Calculated properties

[transition-state theory on optB88-vdW//r2SCAN+rVV10 (no better than guessing on published processes)] pair of bare Co(0001) and, as its reference, amorphous SiO2 with 4.1 OH/nm², initial uptake of dicarbonyl(methylcyclopentadienyl)(nitrosyl)molybdenum with no inhibitor, gas-phase precursor at a pressure of 10 Pa (remark: r2SCAN+rVV10 missed its lab check on sticking probabilities; first steps on ideal surfaces, not a film's selectivity; one patch of a glass that a learned potential made; the limits are for a further step that takes 1 s or no time; the slab has a lower form; this approach missed its lab check on selectivity; uptake on Co(0001) may be too high): log10 uptake-rate ratio, Co(0001) over SiO2, at 150 °C (lower bound) = 0.0, log10(uptake rate on Co(0001) / uptake rate on SiO2) at 150 °C, upper limit = 11.1